[SCAN] In2AlNAs2 [Imm2], shear strain of +3.6% between the [001] and [010] directions: density of electronic states g(E) within roughly 0.2 eV on either side of the Fermi level = 0.053 states/eV per atom
[PBE] PbBi [P-6m2]: density of electronic states g(E) within roughly 0.2 eV on either side of the Fermi level = 0.587 states/eV per atom, mean Fermi velocity ⟨v_F⟩ = 10.91 10⁵ m/s, ΔE (vs. C2/m phase) = -46.72 meV atom⁻¹
[LDA+SOC] WMo2 [P-3m1], +1% (0001) biaxial strain: density of electronic states g(E) within roughly 0.2 eV on either side of the Fermi level = 0.587 states/eV per atom, mean Fermi velocity ⟨v_F⟩ = 7.092 10⁵ m/s
[BLYP] CsMn2Bi2 [I4/mmm] (remark: not the ground state): density of electronic states g(E) within roughly 0.2 eV on either side of the Fermi level = 0.958 states/eV per atom, spin polarization around the Fermi energy = -15.69 %, largest on-site spin moment = 3.845 Bohr magnetons
[LDA] IrWO5 [Amm2], -0.8% biaxial strain in the (001) plane: density of electronic states g(E) within roughly 0.2 eV on either side of the Fermi level = 0.236 states/eV per atom
[PBEsol] PdSnSb2 [R3m], cell parameters taken from NiSnSb2: density of electronic states g(E) within roughly 0.2 eV on either side of the Fermi level = 0.478 states/eV per atom, mean Fermi velocity ⟨v_F⟩ = 7.205 10⁵ m/s
[PBEsol] BaYAs [I4/mmm], -1% (110) biaxial strain: density of electronic states g(E) within roughly 0.2 eV on either side of the Fermi level = 1.027 states/eV per atom
[TPSS] Hf3Ti2CN4 [R3m]: density of electronic states g(E) within roughly 0.2 eV on either side of the Fermi level = 0.336 states/eV per atom
[PBEsol] GdYBi2 [R-3m] (remark: doubtful: the average over energy may be far from the value at the Fermi level itself, and can even change the other way): density of electronic states g(E) within roughly 0.2 eV on either side of the Fermi level = 0.240 states/eV per atom, mean Fermi velocity ⟨v_F⟩ = 3.616 10⁵ m/s, spin polarization around the Fermi energy = -30.01 %
[PBE] NbWMo2 [Fm-3m]: density of electronic states g(E) within roughly 0.2 eV on either side of the Fermi level = 0.468 states/eV per atom, mean Fermi velocity ⟨v_F⟩ = 6.985 10⁵ m/s, G_VRH = 111.1 GPa, VRH-averaged elastic modulus E = 290.2 GPa, C11 = 444.9 GPa, C12 = 152.5 GPa
[PBEsol] Si4GeC3 [P-43m] (remark: doubtful): density of electronic states g(E) within roughly 0.2 eV on either side of the Fermi level = 0.124 states/eV per atom
[PBEsol] tetragonal Pt2Si, +0.5% (001) biaxial strain: density of electronic states g(E) within roughly 0.2 eV on either side of the Fermi level = 0.263 states/eV per atom, mean Fermi velocity ⟨v_F⟩ = 9.962 10⁵ m/s, strain energy = 0.708 meV atom⁻¹, average in-plane stress (tensile positive) = 1.487 GPa
[LDA] PbTi2NbO6 [P4/mmm]: density of electronic states g(E) within roughly 0.2 eV on either side of the Fermi level = 0.874 states/eV per atom, largest on-site spin moment = 0.000 Bohr magnetons
[PBEsol] CoNiGeSi [P2_1/m], (001) in-plane biaxial strain of -4.5%, no out-of-plane cell relaxation: density of electronic states g(E) within roughly 0.2 eV on either side of the Fermi level = 0.333 states/eV per atom, strain energy = 75.62 meV atom⁻¹, average in-plane stress (tensile positive) = -24.49 GPa
[PBEsol] ZrTiGeSi3 [C2], -1% (001) biaxial strain: density of electronic states g(E) within roughly 0.2 eV on either side of the Fermi level = 0.356 states/eV per atom
[PBE] PtNi3Ga4 [R3], +0.5% biaxial strain in the (0001) plane: density of electronic states g(E) within roughly 0.2 eV on either side of the Fermi level = 0.329 states/eV per atom, strain energy = 0.302 meV atom⁻¹, average in-plane stress (tensile positive) = 1.023 GPa